formula & symmetry & case & theory & remark & result \\
\hline
palladium nickel germanide Pd$_3$Ni$_4$Ge$_4$ & Imm2, #44 & substitutional Sb impurity at the Ge site (Sb$_\text{Ge}$) (9-fold site), substituted fraction x = 1/12 & DFT-r2SCAN & - & ΔE$_{sub}$ 0.64 eV \\
WFeCo2 & P4/mmm & Mn substituting for Fe, 1 in 8 & SevenNet-l3i5 (machine-learned potential) & - & ΔE$_{sub}$ -0.22 eV \\
Mg2Zn5O7 & Imm2 & neutral Zn vacancy (site 1 of 3), 28-atom cell & DFT-r2SCAN & - & avg. 1NN radial relaxation around the defect (+ outward, − inward) 0.197 Å; largest displacement of a host atom 0.231 Å \\
Mg5Pd & P4/mmm & - & rMS-RPBEl & - & density of electronic states g(E) within roughly 0.4 eV on either side of the Fermi level 0.362 states/eV per atom \\
V$_6$CrRu$_5$ intermetallic & Immm, #71 & - & vdW-DF3-opt2 & - & V/N 13.1 Å^3/atom \\
Rh2CuSi & Fm-3m & - & DFT-HSE06 & - & density of electronic states g(E) within roughly 0.4 eV on either side of the Fermi level 0.260 states/eV per atom \\
manganese bismuth niobium oxide MnBiNbO$_5$ & P1, #1 & substitutional Sn impurity at the Bi site (Sn$_\text{Bi}$), substituted fraction x = 1/4 & DFT-PBEsol & doubtful & calculated largest eigenvalue gap in the neighborhood of the Fermi level 0.430 eV \\
VSb$_3$Se$_8$ & R$\bar{3}$m, #166 & 2D sheet, 2-layer stack & v2-sregTM & - & work function φ 5.56 eV \\
Mg2PdBi & P4/mmm & (110) surface, 9.3 Å film & PET-OMat-S (machine-learned potential) & - & surface energy γ 0.60 J m-2 \\
MgZrCo$_2$ intermetallic & Fm$\bar{3}$m, #225 & (1 1 0)-oriented surface, 8.6 Å thick layer & DFT-HSE06 & doubtful: it includes the strain energy of another functional's geometry & surface energy γ 2.28 J m-2 \\
Co$_2$TeO$_3$Cl$_2$ & P2$_1$/m, #11 & 2D sheet, 1 ML & PBEsol+DMFT & - & calculated E$_g$ 3.23 eV \\
HfZrSn2Se8 & P-3m1 & P substituting for Se (site 2 of 4), 1 in 24 & r2SCAN+D3(BJ) & doubtful & total spin magnetic moment of the cell 1 μ_B \\
yttrium scandium zirconium nitride Y$_2$ScZr$_3$N$_6$ & C2/m, #12 & (0 1 0)-oriented surface, 14.7 Å thick layer & PET-OMat-S (machine-learned potential) & - & surface energy γ 1.98 J m-2 \\
YNi$_2$In intermetallic & R$\bar{3}$m, #166 & - & DFT-PBEsol & - & lowest zone-center optical phonon frequency (negative if imaginary) 98.91 cm-1 \\
V2O3F3 & P1 & W substituting for V (site 1 of 4), 1 in 12 & r2SCAN+rVV10 & - & total spin magnetic moment of the cell 7 μ_B; largest local spin magnetic moment μ$_{spin}$ 0.781 μ_B \\
lanthanum tin oxide La$_2$SnO & - & thin film exposing the (001) face, ~9 Å thick, indexed on the ordered crystal's axes, outermost La replaced by Lu & optB88-vdW & - & density of electronic states g(E) within roughly 0.2 eV on either side of the Fermi level 0.290 states/eV per atom \\
lithium magnesium manganese fluoride Li$_2$MgMnF$_6$ & R3, #146 & substitutional Cd impurity at the Li site (Cd$_\text{Li}$) (site 1 of 2), substituted fraction x = 1/8 & DFT-r2SCAN & - & length of lattice vector a 5.228 Å; c lattice constant 13.99 Å; average nearest-neighbor distance at the 3-coordinate dopant site 2.300 Å; volumetric strain based on volume per atom 5.793 % \\
K$_2$PdF$_3$Br & Amm2, #38 & - & GAM & doubtful & mean clamped-ion dielectric constant 2.745; long-wavelength refractive index n$_∞$ averaged over polarisation directions 1.657 \\
Ge2Bi2S5 & P-3m1 & sheet, 1 layer & rVV10 & - & cleavage energy E$_{cl}$ 0.37 J m-2 \\
ScAgZn$_2$ intermetallic & Fm$\bar{3}$m, #225 & neutral Sc vacancy (V$_\text{Sc}$), pure-element reservoirs, 32-atom supercell & r2SCAN-L & doubtful: it includes the strain energy of another functional's geometry & defect formation enthalpy ΔH$_f$ 1.04 eV \\
TaRhCoZn intermetallic & I$\bar{4}$m2, #119 & - & DFT-PBEsol & - & C13 208.9 GPa; C33 311.2 GPa; C44 123.1 GPa; Voigt-Reuss-Hill Poisson ratio ν$_{VRH}$ 0.334; longitudinal wave velocity of the polycrystalline aggregate 5.272 km s⁻¹; isotropic aggregate V$_S$ 2.630 km s⁻¹ \\
VNbO4 & C2/c & Ni substituting for V, 1 in 4 & PBE0 & doubtful & calculated largest eigenvalue gap in the neighborhood of the Fermi level 1.720 eV \\
Zr2VGe6 & C222 & - & DFT-HSE06 & - & E$_f$ -0.41 eV per atom \\
Mo$_3$Ru$_2$Ni intermetallic & P$\bar{6}$m2, #187 & (11$\bar{2}$0)-oriented surface, 5.4 Å thick layer & r2SCAN+rVV10 & - & calculated E$_g$ 0.00 eV \\